First-principles data

Sn₂AuPd₈ [Immm], neutral antisite palladium on the tin sublattice (PdSn), 33-atom simulation cell | r2SCAN meta-GGA | N(E) within ~0.4 eV of EF: 0.581 states/eV per atom
ZnRhHf₄ [P4/mmm], titanium on the hafnium site (TiHf) (13-fold site), sublattice concentration 1/16 | AM05 | N(E) within ~0.4 eV of EF: 0.688 states/eV per atom
In₃Ag₈Au [P3m1], neutral antisite indium on the silver sublattice (InAg) (site 3 of 8), 48-atom simulation cell | DFT (PBEsol) (remark: doubtful) | N(E) within ~0.4 eV of EF: 0.249 states/eV per atom
Ga₂Ta₄N [Pbam], neutral missing gallium atom (VGa), 28-atom simulation cell | HISS | N(E) within ~0.4 eV of EF: 0.298 states/eV per atom